Compound & Space group & System & Theory & Remark & Result \\
\hline
cubic Mg4RhNi6P6 & Im-3m, No. 229 & - & PBE & - & mean atomic volume 13.1 Å³/atom \\
trigonal In3GaSe3S & P3m1, No. 156 & - & LDA & doubtful: it includes the strain energy of another functional's geometry & formation energy -0.51 eV atom⁻¹ \\
orthorhombic ZrSi3O8 & C222, No. 21 & - & PBE & - & formation energy -2.64 eV atom⁻¹ \\
orthorhombic Ca4Mg7Zn & Amm2, No. 38 & - & LDA & - & formation energy -0.14 eV atom⁻¹ \\
Ga5P3As2 & R3m & -2.25% biaxial strain in the (0001) plane, other dimensions held & GFN1-xTB (tight binding) & - & strain energy E_s 12.18 meV atom⁻¹; average in-plane normal stress (+ tensile, − compressive) -3.962 GPa \\
Zn3Sc2O6 & R3m & - & SevenNet-l3i5 (machine-learned potential) & - & elastic stiffness coefficient c44 43.94 GPa; ν (Hill average) 0.341; longitudinal wave velocity of the polycrystalline aggregate 6.747 km/s; isotropic aggregate V_S 3.316 km/s; elastic Debye temperature θ_D 476.5 K \\
trigonal Ca3O2Se & P-3m1, No. 164 & - & r2SCAN & - & mass per unit volume 3.666 g/cc; mean nearest-neighbour (NN) spacing 2.547 Å; length of lattice vector a 3.647 Å; c 9.091 Å; average distance from the Ca site to its 6 nearest neighbors 2.602 Å \\
orthorhombic Pb3Zr2TiO9 & Amm2, No. 38 & at 6 gigapascals & PBE & - & mean atomic volume 13.6 Å³/atom \\
monoclinic Ta3VO10 & Pm, No. 6 & - & PBE & - & hole effective mass (harmonic mean over directions) 3.012 m0 \\
monoclinic TiTa2NbO8 & C2/m, No. 12 & - & PBE & - & mass per unit volume 7.436 g/cc; mean nearest-neighbour (NN) spacing 2.031 Å; length of lattice vector a 9.730 Å; unit-cell edge length b 5.957 Å; c 4.860 Å; angle between the a and c axes of the conventional cell 90.61 degrees \\
orthorhombic HfZr3O8 & Amm2, No. 38 & at 10 gigapascals & PBE & - & length of lattice vector a 3.567 Å; unit-cell edge length b 7.132 Å; c 10.26 Å; mass per unit volume 7.381 g/cc; mean nearest-neighbour (NN) spacing 2.072 Å; shortest O nearest-neighbour distance 2.063 Å \\
monoclinic FeMoPSb & Pm, No. 6 & - & PBE & - & N(E) within ~0.2 eV of E_F 0.764 states/eV per atom; spin polarization around the Fermi energy -18.06 %; maximum atom-resolved spin moment 1.063 μ_B \\